r2SCAN+rVV10 on r2SCAN geometries predicts that one impact of a neutral 25 eV Ar atom on clean Mo(110) (incident along the normal, aimed at a point 0.1 Å from the middle of the widest gap between the top atoms, on a line that passes 1.56 Å from Mo at the top and 1.72 Å from Mo at the top, slab at 0 K, at the moment of the greatest force on the projectile) (remark: not checked against measurements; one trajectory, not a mean) has a potential energy (relative to the slab at rest and the projectile far away) of 13.62 eV.
RPBE gives hexagonal Ru [#194] (pure shear stress on the (0001) plane in the [1-100] direction) (remark: the same calculation in r2SCAN missed its lab check) an ideal shear strength (first peak of the true stress) of 15.8 GPa.
DD-RSH-CAM gives In on Ca's site in CaF2 [Fm-3m] (remark: a charge may not be stable; the host's gap may be too wide; this method missed its lab check) a transition level above valence band (-3/-4) of 12.36 eV and a transition level below conduction band (-3/-4) of 0.98 eV.
harmonic transition-state theory on optB88-vdW//rev-vdW-DF2 gives the reaction AlF* → Al* + F* on Al/Ir-terminated IrAl(110) (remark: the same calculation in rev-vdW-DF2 missed its lab check on barriers) a log10 of the forward rate constant in s⁻¹ (200 °C) of -6.0, a log10 of the forward rate constant in s⁻¹ (300 °C) of -2.8, a log10 of the forward rate constant in s⁻¹ (400 °C) of -0.6, a log10 of the backward rate constant in s⁻¹ (300 °C, per site at unit coverages) of 10.6 and a log10 of the reaction probability per collision from the gas (300 °C) of 0.0.